First-principles data

The (010) surface of NiCu5Al6 (Cmmm) (12.3 Å film) was studied in DFT (r2SCAN), where its mean density of states in a window of roughly ±0.2 eV centred on E$_{F}$ equals 0.217 states/eV per atom.
Within DFT (PBEsol), the (101) intermetallic Fe$_{3}$Pt$_{2}$ surface (I4/mmm) (7.9 Å film) is found to have a mean density of states in a window of roughly ±0.2 eV centred on E$_{F}$ of 0.867 states/eV per atom, a spin polarization ratio near the Fermi energy of -48.82 % and a largest on-site spin moment of 3.022 Bohr magnetons.
The (101) surface of Rh2CuAl3 (P4/mmm) (11.2 Å film) was studied in DFT (r2SCAN), where its mean density of states in a window of roughly ±0.2 eV centred on E$_{F}$ equals 0.372 states/eV per atom.
the (101) intermetallic PtAuSn$_{4}$ surface (P4/mmm) (15.2 Å film) was studied in AM05 (remark: doubtful), where its mean density of states in a window of roughly ±0.2 eV centred on E$_{F}$ equals 0.454 states/eV per atom.